DFT results

[one-shot HSE06 on r2SCAN+rVV10 orbitals and geometries] a free-standing (210) film of 5 cation layers cut from antipolar orthorhombic (Pbca) HfO2, indexed on a 10.0 × 5.2 × 5.0 Å cell, bare (remark: this method missed its lab check; the k-mesh can miss a band edge): ionisation energy (from the bulk band edge, face with the higher vacuum level) = 7.25 eV, ionisation energy (from the bulk band edge, face with the lower vacuum level) = 7.16 eV
[HSE06 on r2SCAN+rVV10 geometries] freestanding (001)-oriented ZrO2 thin film 6 cation layers thick, cut from the ferroelectric orthorhombic Pca2_1 phase, c-axis polarization, 27 Å² cell, 1 H2O added to each surface, 1 H⁺ relocated from the positively poled to the negatively poled surface (remark: this method missed its lab check; sensitive to the arrangement of H; the k-mesh can miss a band edge): ionisation energy (from the bulk band edge, polarization's positive face) = 7.52 eV, ionisation energy (from the bulk band edge, polarization's negative face) = 6.51 eV
[r2SCAN+rVV10] freestanding (101)-oriented Hf0.5Zr0.5O2 thin film 8 cation layers thick, cut from the ferroelectric orthorhombic Pca2_1 phase, 3 F⁻ added at the positive polar surface and 3 F replacing O at the negative one per 74 Å², 1×2 in-plane supercell, polar c axis, Hf planes alternating with Zr planes (remark: the same calculation in HSE06 missed its lab check; the k-mesh can miss a band edge): ionisation energy (from the bulk band edge, polarization's positive face) = 7.60 eV, ionisation energy (from the bulk band edge, polarization's negative face) = 7.28 eV